Computed values

## ordered CdS0.5Se0.5 (110) [P4/mmm, tetragonal], 11.1 Å thick film
PBEsol results
remark: doubtful
vacuum work function: 5.17 eV

## PtPdGeSi (100) [Pmn21, orthorhombic], 5.4 Å thick film
PBEsol results
vacuum work function: 4.71 eV

## LiIr (11-20) [P-6m2, hexagonal], 6.6 Å thick film
LDA results
vacuum work function: 3.59 eV

## K2Au3, (100) slab, thickness of about 7 Å, with substitution of the outermost Au by Ag
PBEsol+D3(BJ) results
vacuum work function: 2.95 eV

## Mo3WSi8 [Immm], (010) surface, 7.8 Å film
r²SCAN+rVV10 results
vacuum work function: 4.64 eV

## Nb3Mo4 (001) [C2/m, monoclinic], 14.2 Å thick film
PBE results
vacuum work function: 3.63 eV

## Ag, (111) film, about 10 Å thick
r2SCAN results
vacuum work function: 4.42 eV

## VWGe2Si2 (110) [P4/mmm, tetragonal], 6.8 Å thick film
r2SCAN results
vacuum work function: 4.26 eV